## tetragonal Cr₃Ti₅N₈ (#99)
r2SCAN results
N(E) within ~0.4 eV of E_F: 0.347 states/eV per atom
spin polarisation near the Fermi level: -7.35 %
arithmetic mean of the Voigt and Reuss shear moduli: 192.5 GPa
Hill Young's modulus E_H: 469.5 GPa
c11: 527.9 GPa
c12: 171.6 GPa

## trigonal ReW₃S₇Se (#156), Te_S center (site 7 of 7), 1 out of 21
r²SCAN+rVV10 results
N(E) within ~0.4 eV of E_F: 0.213 states/eV per atom

## CoAg2Cu (P3m1), Cd substituting for Cu (next to 3 Ag, 3 Co and 6 Cu), 16.7% Cd
r2SCAN results
N(E) within ~0.4 eV of E_F: 0.499 states/eV per atom
spin polarisation near the Fermi level: -47.43 %
net magnetic moment of the simulation cell (spin only): 11.7 μB
largest local magnetic moment (spin contribution): 2.083 μB

## La2ZrRh4Sb3 (P-4m2), neutral Zr-on-Rh antisite (site 3 of 3), 30-atom cell
HSE06 results
N(E) within ~0.4 eV of E_F: 0.581 states/eV per atom

## monoclinic CuAu₈Ge₂ (#12)
PBEsol results
N(E) within ~0.4 eV of E_F: 0.306 states/eV per atom

## moncheite (PtTe₂), Sn_Te center, with 2.78% tin
HSE06 results
N(E) within ~0.4 eV of E_F: 0.249 states/eV per atom

## tetragonal GaNi₃Ca₂Ge₄ (#115)
HSE06 results
N(E) within ~0.4 eV of E_F: 0.334 states/eV per atom

## hexagonal Hf₄SnC₂Bi (#187), Al_Sn center, 1 out of 4
r²SCAN+SOC results
N(E) within ~0.4 eV of E_F: 0.377 states/eV per atom

## hexagonal Ag₂Au₃Sr (#191), v_Sr (q = 0) center, supercell of 36 atoms
r²SCAN+SOC results
remark: doubtful
N(E) within ~0.4 eV of E_F: 0.325 states/eV per atom

## LaAg9Zn3 (P-1), neutral Zn interstitial, 26-atom cell
HSE06 results
N(E) within ~0.4 eV of E_F: 0.319 states/eV per atom

## tetragonal CuRu₂Ti₃ (#123), Ti_Cu (q = 0) center, supercell of 24 atoms
HSE06 results
N(E) within ~0.4 eV of E_F: 0.618 states/eV per atom

## monoclinic Sn₂NbHfS₈ (#6)
LDA results
N(E) within ~0.4 eV of E_F: 0.268 states/eV per atom

## hexagonal ZnPd₅ (#189)
HSEsol results
N(E) within ~0.4 eV of E_F: 0.912 states/eV per atom

## tetragonal VCo₂Ge₂ (#139)
r2SCAN results
N(E) within ~0.4 eV of E_F: 0.882 states/eV per atom
spin polarisation near the Fermi level: 1.54 %
largest local magnetic moment (spin contribution): 2.296 μB

## tetragonal MnWNb₁₄ (#123), Mn_Nb (q = 0) center (site 4 of 5), supercell of 32 atoms
optB88-vdW results
N(E) within ~0.4 eV of E_F: 1.167 states/eV per atom

## tetragonal ordered TiNiCuIn₀.₅Al₀.₅ (#115), Cu_Ti (q = 0) center (14-fold site), supercell of 32 atoms
SG4 results
N(E) within ~0.4 eV of E_F: 0.529 states/eV per atom

## tetragonal W₂B (#140), Al_W center, 1 out of 16
AM05 results
N(E) within ~0.4 eV of E_F: 0.476 states/eV per atom

## cubic Mo₂NbTi (#216), Ti_Mo (q = 0) center (next to 4 Mo and 4 Ti), supercell of 32 atoms
HSE06 results
N(E) within ~0.4 eV of E_F: 0.972 states/eV per atom

## tetragonal Al₅WNbTi (#123), Re_W center, 1 out of 4
OFR2 results
N(E) within ~0.4 eV of E_F: 0.595 states/eV per atom

## ZrTe (P-6m2), V substituting for Zr, 1 in 18
r²SCAN+rVV10 results
N(E) within ~0.4 eV of E_F: 0.299 states/eV per atom
spin polarisation near the Fermi level: 28.14 %
net magnetic moment of the simulation cell (spin only): 1.279 μB
largest local magnetic moment (spin contribution): 2.474 μB

## monoclinic Pt₃CaP (#12), v_Pt (q = 0) center (9-fold site), supercell of 30 atoms
HSE06 results
N(E) within ~0.4 eV of E_F: 0.303 states/eV per atom

## trigonal Al₃Pt₂ (#164), Si_Pt center, 1 out of 18
optB88-vdW results
N(E) within ~0.4 eV of E_F: 0.176 states/eV per atom

## monoclinic Ge₂SiC (#6), Cᵢ (q = 0) center, supercell of 24 atoms
r2SCAN results
N(E) within ~0.4 eV of E_F: 0.104 states/eV per atom

## monoclinic WTa₅CN₅ (#6), S_N center (site 1 of 5), 1 out of 10
MGGAC results
N(E) within ~0.4 eV of E_F: 0.223 states/eV per atom